non-crystalline SiOₓ of composition x = 1.5 (Si44O66 cell), reaction Si-Si + NH3 → Si-NH2 + H-Si of one molecule with one Si-Si bond, scission of a representative 2.33 Å Si–Si bond, attacked end attached to 3 O and 1 Si, leaving end to 1 O and 3 Si at 104°, 108° and 114° relative to the scissile bond by r²SCAN+rVV10 (remark: the glass is a bond-switching model) → calculated gap of the cell at Γ (before the molecule comes) 3.04 eV, calculated gap of the cell at Γ (with the molecule beside it, before it reacts) 3.04 eV, calculated gap of the cell at Γ (in the product) 3.06 eV